The reaction Al-O + H2O → Al-OH + H-O of one molecule with one Al-O bond in a-LaAlO3 (at one 1.75 Å bond picked as typical, with the attacked Al bonded to 4 O, and the leaving O to 2 Al and 2 La at angles of 85°, 121° and 126° to the bond) was studied in r2SCAN+rVV10 (remark: a learned potential made the glass; other bonds change too), where its zero-point contribution to the precursor-state energy (referenced to the gas-phase molecule and pristine glass) equals 0.11 eV, its ZPE(TS) − ZPE(free gas) − ZPE(empty glass) equals 0.08 eV and its ZPE correction to the reaction energy (from the gas-phase molecule and pristine glass) equals 0.13 eV.
Within r2SCAN+rVV10, the reaction Ge-Se + H2S → Ge-SH + H-Se of one molecule with one Ge-Se bond in a-GeSe2 (at one 2.36 Å bond picked as typical, with the attacked Ge bonded to 4 Se, and the leaving Se to 2 Ge at an angle of 102° to the bond) (remark: a learned potential made the glass) is found to have a zero-point contribution to the precursor-state energy (referenced to the gas-phase molecule and pristine glass) of 0.08 eV, a ZPE(TS) − ZPE(free gas) − ZPE(empty glass) of 0.01 eV and a ZPE correction to the reaction energy (from the gas-phase molecule and pristine glass) of 0.05 eV.